{"compound": "Sn occupying the Cu site at the (211) twin boundary in θ-CuAl2", "system": "2.71 solute atoms per nm²", "method": "PBEsol + Landauer transport", "remark": "the same calculation in r2SCAN missed its lab check on pure metals' clean boundaries; may include another fault beside the boundary; a lower, rearranged form isn't counted; may not be converged", "RA_doped − RA_clean [fΩ m²]": 0.124, "specific resistance [fΩ m²]": 0.990, "R̄ [%]": 49.4, "Landauer conductance divided by cross-sectional area [×10¹⁵ S/m²]": 0.4992}
{"compound": "Zn-Zr co-doped wurtzite AlN with 16.7% Zn and 16.7% Zr on the cation sites", "system": "(0001) film at +3% biaxial strain, one quasi-random Al32Zn8Zr8N48 cell, lowest unconstrained path found for polarization reversal in 48 formula units", "method": "r²SCAN+rVV10", "remark": "not checked against measurements", "switching barrier Eb [meV per formula unit]": 57.4}
{"compound": "non-crystalline TeO2", "system": "reaction Te-O + NH3 → Te-NH2 + H-O of one molecule with one Te-O bond, at one 2.03 Å bond picked as typical, with the attacked Te bonded to 4 O, and the leaving O to 2 Te at an angle of 123° to the bond", "method": "PBE0-D3(BJ) on r²SCAN+rVV10 geometries", "remark": "a learned potential made the glass; the attacked bond doesn't fully break; the search may have missed a lower form", "theoretical band gap Eg of the simulation cell (Γ point, product) [eV]": 4.40}
{"compound": "bare W(110) slab", "system": "I atom (bonded to Si, and to W of the surface; one of 2 alike) of intact adsorbed SiH2I2, coverage 0.88 per nm²", "method": "r²SCAN ΔSCF on r²SCAN+rVV10 geometries", "remark": "its lab check passed, but had no case like this; at best metastable, as a reacted form is lower", "EB(I 3d5/2) (EF = 0, calibrated to one experimental line) [eV]": 619.62}
{"compound": "bare Pt(111) slab", "system": "Co atom (in C6H5CoO; bonded to 6 C, and to 2 Pt of the surface) of the adsorbed product of the step CoCp(CO)2 → Co(C5H5)(CO)* + CO*, coverage 0.94 per nm²", "method": "RPBE ΔSCF on r²SCAN+rVV10 geometries", "remark": "its lab check passed, but had no case like this; not fully relaxed in its magnetic state; its calibration, in a metal, may not carry over; the product may have lower forms; less sure for a transition metal in a compound", "EB(Co 2p3/2) (EF = 0, calibrated to one experimental line) [eV]": 778.62}
{"compound": "diamond(100)-(2×1), with one H on each dimer atom, after replacing 7.9 H per nm² by Cl", "system": "removal of one surface atom as CCl(g), 1.01 nm² cell", "method": "r²SCAN+rVV10", "remark": "not checked against measurements; an upper bound", "E_removal (easiest site found, any ligands from the surface) [eV]": 9.18}
{"compound": "α-quartz silicon dioxide", "system": "(V_O–S_O) defect complex, charge -1, spin 1/2, about C1 symmetry, nucleus: O with 2 Si at 1.60 to 1.62 Å, 3.17 Å from the atom with the most spin", "method": "r²SCAN on HSE06 geometries", "remark": "a lower, rearranged state exists", "nuclear quadrupole coupling constant of ¹⁷O [MHz]": -5.34, "atomic spin population (Voronoi partitioning) [electrons]": 0.032}
{"compound": "adsorbed SiHCl2 on a CoSi(100) surface terminated by cobalt and silicon and already carrying 2.6 acetylacetonate ligands per square nanometer", "system": "1.56 nm² cell, acac: acetylacetonate", "method": "rev-vdW-DF2", "Bader charge on the adsorbate (net) [e]": -0.20, "ΔΦ (after minus before adsorption) [eV]": 0.36, "upper end of the adsorbate's harmonic vibrational spectrum [cm-1]": 2144}
{"compound": "carborundum", "space_group": "F-43m", "system": "nitrogen on the carbon sublattice at the Si-core 30° Shockley partial dislocation, Burgers vector 1/6⟨112⟩, line along ⟨110⟩, glide plane (111), core structure: glide set, with its core atoms paired along the line, one defect per 12.3 Å of line", "method": "HSE06 on r²SCAN geometries", "remark": "not checked against measurements", "ground-state charge of the core-segregated defect with EF at the middle of the band gap [e]": 1, "thermodynamically stable defect charge state in bulk, midgap Fermi level [e]": 1}
{"compound": "clean AlN (10-10) facet", "system": "reaction Ga(C2H5)3(g) → Ga(C2H5)2* + C2H5* (dissociative adsorption; Ga(C2H5)2 goes to the N atom and C2H5 to the Al atom) at two top atoms that face each other across a trough (bare Al and bare N), 1.23 nm² cell", "method": "r²SCAN+rVV10", "transition-state interatomic distance of the Ga–N bond made in the reaction [Å]": 2.06, "transition-state interatomic distance of the C–Al bond made in the reaction [Å]": 2.17, "d(Ga–C) at the TS (bond cleaved) [Å]": 2.18, "lower bound on ν_imag at the transition state [cm-1]": 462}
{"compound": "rutile GeO2:Cl (P42/mnm) with Cl_O on 2.08% of O sites, 1.5×10²¹ cm⁻³", "system": "periodic array of neutral dopants, at the undoped r2SCAN lattice, no spin-orbit coupling", "method": "TASK on r²SCAN geometries", "remark": "the same calculation in HSE06 missed its lab check", "theoretical Eg(doped) − Eg(undoped), taken between host-like band edges [eV]": -0.040}
{"compound": "adsorbate-free Rh(111) surface", "system": "ordered monolayer of the alcohol C10H5F17O (R-OH → RO* + ½ H2, R = 1H,1H,2H,2H-perfluorodecyl), 2.3 molecules per nm², 1 per cell", "method": "rev-vdW-DF2", "remark": "this kind of calculation missed its lab check", "monolayer thickness (top atom of the uncoated surface to top atom of the molecules, excluding H) [Å]": 10.5}
{"compound": "clean (001)-oriented C54 TiSi2 surface", "system": "surface Ti atom (bonded to 8 Si, and to Br of the adsorbate; 0.1 Å above the adsorbate-free surface's top heavy atom; one of 2 alike) beside intact adsorbed TiBr4, coverage 0.64 per nm²", "method": "PBEsol ΔSCF on r²SCAN+rVV10 geometries", "remark": "its lab check passed, but had no case like this; the thin slab distorts; the surface is metastable, as it has a lower form; partly dissociated, with a bond stretched by over 18%; its calibration, in a metal, may not carry over", "EB(Ti 2p3/2) (EF = 0, calibrated to one experimental line) [eV]": 454.01}
{"compound": "an extra Co atom in amorphous Na2Si2O5", "system": "charge +3, Fermi level at mid-gap, mean over cells' lowest sites", "method": "r²SCAN+rVV10 on r²SCAN geometries", "remark": "not checked against measurements; a learned potential made the glass", "solution energy relative to bulk Co [eV]": 3.75, "solution energy referenced to the isolated Co atom [eV]": -1.14}
{"compound": "As2Se3", "space_group": "C2/m", "system": "Er on As's site, on the 4i site with 6 Se neighbours at a mean 2.68 Å", "method": "r²SCAN+rVV10 with HSE06 band edges", "remark": "the carriers may be the host's own; a further charge may be stable; this method missed its lab check", "only stable charge state [e]": 0.00}
{"compound": "bare cobalt (0001) substrate", "system": "band of the Mo-O stretch of O bonded to two Co and Mo (one mode per cell) at the reacting site after the step MoO2Cl2 → MoO2Cl* + Cl*, 0.8 nm² cell", "method": "rev-vdW-DF2", "remark": "not checked against measurements; the product may have lower forms", "infrared band strength per cell for out-of-plane polarisation [km/mol]": 0.0}
{"compound": "γ-InSe (R3m) doped with As on 2% of the Se sites (3.4×10²⁰ cm⁻³)", "system": "bulk layered crystal, periodic array of neutral dopants, site beside 3 In (in its layer's lower half, along z), at the undoped r2SCAN+rVV10 lattice, site symmetry 3m, no spin-orbit coupling", "method": "r²SCAN on r²SCAN+rVV10 geometries", "remark": "not checked against measurements; another form is close in energy, and other methods may prefer it", "change in VBM energy due to doping, with the host atom cores as reference [eV]": 0.094, "spectral weight PKm(k) of the valence band edge state [%]": 91, "As character of the VBM [%]": 6.2, "host-core-aligned shift of the conduction band minimum (CBM) with doping [eV]": 0.037, "retained spectral weight at the conduction band minimum (CBM) [%]": 99, "As contribution to the conduction band minimum [%]": 0.8}
{"compound": "amorphous In-Ga oxide (In:Ga = 1:1)", "system": "In atom (neighbours O at 2.18, 2.19, 2.22, 2.23 and 2.37 Å; H at 1.76 Å; nearest metal Ga at 3.11 Å; 1.76 Å from the defect) at interstitial H (charge -1; as H on metal; nearest metals In at 1.8 Å, Ga at 2.9 Å, Ga at 3.0 Å, Ga at 3.2 Å and Ga at 3.3 Å)", "method": "LAK on r²SCAN geometries", "remark": "such values missed their lab check, which had only other elements; a learned potential made the glass; usually not the lowest form at this charge", "¹¹⁵In nuclear quadrupole coupling constant (C_Q) [MHz]": -328, "asymmetry parameter η of the electric field gradient tensor": 0.46}
{"compound": "(111) face of silicon whose topmost atoms each carry a single hydrogen atom", "system": "Cl atom (in ClOS; bonded to S) of reacted SOCl2 (split into ClOS (on Si) and Cl (on Si)), coverage 0.87 per nm²", "method": "r²SCAN+rVV10", "remark": "other products may be lower", "Cl–S bond length [Å]": 2.02, "height above the topmost non-hydrogen atom of the adsorbate-free surface [Å]": 3.6}
{"compound": "diffusion of the interstitial N along the coincidence interface of Al3Sc(111) with N-terminated WC-type TaN(0001)", "system": "matched at 1:4 surface cells, rotated by 0°, TaN strained by -1.6% and -1.6%", "method": "r2SCAN", "remark": "this method missed its lab check; an idealized interface", "E_seg relative to the same defect in bulk Al3Sc (negative = bound) [eV]": -0.34}
{"compound": "hydroxylated monoclinic ZrO2(-111), with 4.5 bridging OH per nm²", "system": "surface Zr atom (bonded to 6 O, and to O of the adsorbate; 1.6 Å below the adsorbate-free surface's top heavy atom) beside intact adsorbed butanal, coverage 0.75 per nm²", "method": "r²SCAN on r²SCAN+rVV10 geometries", "remark": "a bond of the surface opens", "ground-state Bader charge of Zr [e]": 2.66, "Bader atomic charge q(Zr) in the core-hole final state, hole charge counted [e]": 2.70}
{"compound": "single Bi atom on freestanding monolayer 1H-MoSe2 with an O_Se substitutional defect in the upper face", "method": "HSE06+rVV10 on r²SCAN+rVV10 geometries", "remark": "not checked against measurements; assumes that the spin changes freely", "permeation barrier through the sheet from the upper side, relative to the adsorption site where the atom lands [eV]": 4.66, "bottom-to-top penetration barrier (Eb) from the as-landed adsorbed state [eV]": 4.47}
{"compound": "SiO2 on a 4H-SiC(1-100) substrate", "system": "Si atom (bonded to 1 H at 1.47 Å, 1 O at 1.78 Å and 2 C at 1.85 Å; 0.7 Å from the defect's centre; 0.1 Å into the 4H-SiC from the interface) at a Si dangling bond (backed by three C) with added H (charge +1; spin moment 1 μB; 0.5 Å into the amorphous SiO2 from the interface) in a stack", "method": "HSE06 ΔSCF", "remark": "atoms' shifts narrowly missed their lab check; one small model of the interface; the mean of any spin-split line; the defect has rebonded away from its first site; the frozen core made Si's shifts 12% too large in test molecules", "ΔBE(Si 2p) vs. the interior average of defect-free 4H-SiC [eV]": 1.69}
{"compound": "lanthanum-doped tetragonal HfO2 (space group P42/nmc) with La on 12.5% of its cation sites and compensating vacancies on 3.12% of its O sites", "system": "clamped to the polar phase's (001) plane at +2% biaxial strain, in its own lowest orientation, one quasi-random Hf28La4O62 cell", "method": "r²SCAN+rVV10", "remark": "not checked against measurements; the tetragonal cell is distorted, and is tetragonal only on average", "average high-frequency dielectric constant ε∞": 4.62}